* Cr2InC (P63/mmc): r²SCAN (remark: doubtful: the run may have ended in a false, metastable or unconverged electronic or spin state) magnetic moment 0.76 μ_B/atom
* CoNb2 (No. 164): r²SCAN magnetic moment 0.44 μ_B/atom
* Hf3VSe8 (R-3m): LDA (remark: doubtful) magnetic moment 0.09 μ_B/atom
* NiOsF6 (No. 148): GGA-PBEsol magnetic moment 0.50 μ_B/atom
* RhCo6Pt (P4/mmm), -1.5% biaxial strain in the (100) plane: GGA-PBEsol magnetic moment 1.40 μ_B/atom
* Fe3CdO4 (No. 166): GGA-PBEsol magnetic moment 0.00 μ_B/atom
* Co8InGeAl6 (Fmmm): r²SCAN magnetic moment 0.20 μ_B/atom
* IrErSi3 (No. 107), -0.8% uniaxial strain along [001]: MGGAC magnetic moment 0.53 μ_B/atom
* HfMo2TiO8 (P2/m): r²SCAN magnetic moment 0.33 μ_B/atom
* RuCuPtAl (F-43m): SOGGA (remark: doubtful) magnetic moment 0.18 μ_B/atom
* NiPt2Fe (No. 123), -0.75% biaxial strain in the (001) plane: rMS-RPBEl magnetic moment 1.26 μ_B/atom
* InAu2Ti (No. 123): WC magnetic moment 0.19 μ_B/atom
* SnVO4 (No. 26): HSE magnetic moment 0.17 μ_B/atom
* PtMn3 (No. 223): r²SCAN magnetic moment 2.96 μ_B/atom
* MnTa2S2Se4 (No. 156), spins ferromagnetic: rev-vdW-DF2 magnetic moment 0.27 μ_B/atom
* RhCo3Ni2Ga6 (I4/mmm), +3% biaxial strain in the (110) plane: optPBE-vdW magnetic moment 0.12 μ_B/atom